Calculated properties

amorphous In-Ga oxide (In:Ga = 3:1), O atom (bonded to 4 In; 3.31 Å from the defect) at interstitial H (charge -1; as a hydroxyl; nearest metals Ga at 2.3 Å, Ga at 2.4 Å, In at 2.8 Å, In at 3.0 Å and In at 3.1 Å) by r2SCAN (remark: such values missed their lab check; a learned potential made the glass; it may ionize in a larger cell; metals trap two of the electrons, and in HSE06 such forms are almost never as stable as charge +1) -> quadrupole coupling C_Q of ¹⁷O -2.19 MHz, field-gradient asymmetry η 0.71
rock salt GaN with Zn on 8.33% of the cation sites and Ge on 8.33% of the cation sites, stress-free, one quasi-random Ga40Zn4Ge4N48 cell by r²SCAN+rVV10 -> effective coordination number of N 5.9, mean bond length of N 2.102 Å
cubic BN, chromium replacing boron, charge +1, spin 1, about Td symmetry, nucleus: B with 4 N at 1.56 to 1.57 Å, 4.43 Å from the atom with the most spin, mean of 12 alike by r²SCAN on HSE06 geometries -> quadrupole coupling eQVzz/h of ¹¹B 0.17 MHz, net spin on the atom (in its Voronoi cell) 0.000 electrons
polar orthorhombic (Pca21) Hf0.5Zr0.5O2 with Ca on 3.12% of the cation sites and Ta on 6.25% of the cation sites, stress-free, one quasi-random Zr15Hf14Ta2CaO64 cell, single domain, axis 1 the long one and 3 along the polarization as counted from fluorite by r²SCAN+rVV10 (remark: not checked against measurements) -> elastic constant C44 91 GPa, elastic constant C55 92 GPa, elastic constant C66 131 GPa